Calculated properties

- (102)-oriented Ga4 Sb2 Se1 Sn1 surface in I4̄2m, atoms: as cut, against: Si: r²SCAN+rVV10 ionization potential (semilocal DFT) 4.81 eV, χ (semilocal DFT) 4.47 eV
- (112̄0)-oriented Au1 Ho1 S1 Te1 surface in P3m1, atoms: as cut: r²SCAN+rVV10 (remark: 4f levels left out) ionization potential (semilocal DFT) 3.97 eV, χ (semilocal DFT) 2.77 eV
- (310)-oriented Ag1 In1 Te3 Zn1 surface in C222₁: r²SCAN+rVV10 ionization potential (semilocal DFT) 5.22 eV, χ (semilocal DFT) 4.27 eV
- (100)-oriented Bi1 Ho1 Se3 surface in Pnma: r²SCAN+rVV10 (remark: 4f levels left out) ionization potential (semilocal DFT) 5.56 eV, χ (semilocal DFT) 3.95 eV
- (110)-oriented Ba3 In2 O6 surface in I4/mmm, against: water: r²SCAN+rVV10 ionization potential (semilocal DFT) 5.91 eV, χ (semilocal DFT) 4.57 eV
- Sr3Al2O6 in P21/c, (001) surface: r²SCAN+rVV10 (remark: the crystal distorts in a learned potential) ionization potential (semilocal DFT) 3.93 eV, χ (semilocal DFT) 0.58 eV
- (0001)-oriented Cd3 P4 Rb2 Sn1 surface in P3̄m1: r²SCAN+rVV10 ionization potential (semilocal DFT) 1.49 eV, χ (semilocal DFT) 0.90 eV
- Li2SnTeO6 in Pnn2, (010) surface: r2SCAN meta-GGA ionization potential (semilocal DFT) 8.09 eV, χ (semilocal DFT) 5.01 eV
- (100)-oriented Ag1 Bi1 Cs2 F6 surface in Fm3̄m, atoms: as cut, against: InP: r²SCAN+rVV10 ionization potential (semilocal DFT) 3.46 eV, χ (semilocal DFT) 0.34 eV
- (100)-oriented Mn2 O8 Ti3 surface in C2/m, atoms: as cut: r²SCAN+U+rVV10 ionization potential (semilocal DFT) 3.09 eV, χ (semilocal DFT) 0.92 eV
- (112̄0)-oriented Bi1 Hg1 O3 surface in R3: r²SCAN+rVV10 ionization potential (semilocal DFT) 5.97 eV, χ (semilocal DFT) 4.95 eV
- (010)-oriented Ba1 O3 Zn2 surface in Cmc2₁: r2SCAN meta-GGA (remark: about 1.4 eV less on a face of like energy) ionization potential (semilocal DFT) 4.81 eV, χ (semilocal DFT) 2.45 eV
- zinc-blende CdTe in F-43m, (110) surface: r²SCAN+rVV10 ionization potential (semilocal DFT) 5.51 eV, χ (semilocal DFT) 4.35 eV; vs lab value: ionisation energy 5.78 eV ((110) face, photothreshold); CdTe (cubic, F-43m): electron affinity 4.28 eV
- (001)-oriented Ge1 Hf3 O8 surface in I4̄2m, against: GaAs: r2SCAN meta-GGA ionization potential (semilocal DFT) 8.08 eV, χ (semilocal DFT) 2.86 eV
- (010)-oriented Bi1 S2 surface in C2/m: r²SCAN+rVV10 ionization potential (semilocal DFT) 5.35 eV, χ (semilocal DFT) 4.08 eV
- (0001)-oriented Ba1 Cl6 Mg2 surface in P3̄1m, atoms: as cut: r²SCAN+rVV10 ionization potential (semilocal DFT) 4.10 eV, χ (semilocal DFT) -2.14 eV
- (110)-oriented Cd4 S1 Se1 Te2 surface in I4̄: r²SCAN+rVV10 ionization potential (semilocal DFT) 5.74 eV, χ (semilocal DFT) 4.64 eV
- (0001)-oriented La4 O12 Ti3 surface in R3̄, atoms: as cut, against: SiC: r2SCAN meta-GGA ionization potential (semilocal DFT) 3.98 eV, χ (semilocal DFT) 0.47 eV
- (100)-oriented Dy1 Rb1 Te3 Zn1 surface in Cmcm, atoms: as cut: r2SCAN meta-GGA (remark: 4f levels left out) ionization potential (semilocal DFT) 4.48 eV, χ (semilocal DFT) 2.73 eV
- (110)-oriented ordered Mg₀.₅Hg₀.₅Te surface in I4̄2d: r²SCAN+rVV10 ionization potential (semilocal DFT) 5.60 eV, χ (semilocal DFT) 4.33 eV
- (110)-oriented chalcopyrite CuAlTe₂ surface, atoms: as cut: r²SCAN+rVV10 ionization potential (semilocal DFT) 4.82 eV, χ (semilocal DFT) 3.15 eV
- (102)-oriented Cd1 Cu2 Sn1 Te4 surface in I4̄2m, against: Si: r²SCAN+rVV10 ionization potential (semilocal DFT) 4.82 eV, χ (semilocal DFT) 4.64 eV
- (0001)-oriented Ge1 In1 Te3 surface in R3̄: r²SCAN+rVV10 ionization potential (semilocal DFT) 5.48 eV, χ (semilocal DFT) 4.61 eV
- (010)-oriented Ca2 Cd1 O4 Sr1 surface in Cmmm, atoms: as cut: r²SCAN+rVV10 (remark: from the mean of two faces 0.6 eV apart) ionization potential (semilocal DFT) 4.39 eV, χ (semilocal DFT) 1.22 eV
- (010)-oriented Cs1 Dy1 O8 W2 surface in P2/c: r²SCAN+rVV10 (remark: 4f levels left out) ionization potential (semilocal DFT) 5.37 eV, χ (semilocal DFT) 1.15 eV
- (102)-oriented defect chalcopyrite ZnGa₂Se₄ surface, atoms: as cut: r²SCAN+rVV10 ionization potential (semilocal DFT) 5.73 eV, χ (semilocal DFT) 3.68 eV
- CaTa2O6 in Pm-3, (100) surface: r2SCAN meta-GGA (remark: the crystal distorts in a learned potential) ionization potential (semilocal DFT) 7.04 eV, χ (semilocal DFT) 4.04 eV
- (112̄0)-oriented ordered Cd₀.₂Zn₀.₈S surface in R3m: r²SCAN+rVV10 ionization potential (semilocal DFT) 6.08 eV, χ (semilocal DFT) 4.00 eV
- K2AsP2 in Fddd, (011) surface, against: InP: r²SCAN+rVV10 ionization potential (semilocal DFT) 3.27 eV, χ (semilocal DFT) 2.19 eV
- (100)-oriented Ge1 Hf1 O4 surface in I4₁/amd, atoms: as cut, against: GaAs: r2SCAN meta-GGA ionization potential (semilocal DFT) 8.49 eV, χ (semilocal DFT) 3.39 eV
- (101̄0)-oriented Li3 O3 Sc1 surface in R3̄: r²SCAN+rVV10 (remark: about 1.6 eV more on a face of like energy) ionization potential (semilocal DFT) 4.54 eV, χ (semilocal DFT) -0.69 eV
- (001)-oriented Hf1 S4 Sr2 surface in Pbca: r²SCAN+rVV10 ionization potential (semilocal DFT) 4.83 eV, χ (semilocal DFT) 2.98 eV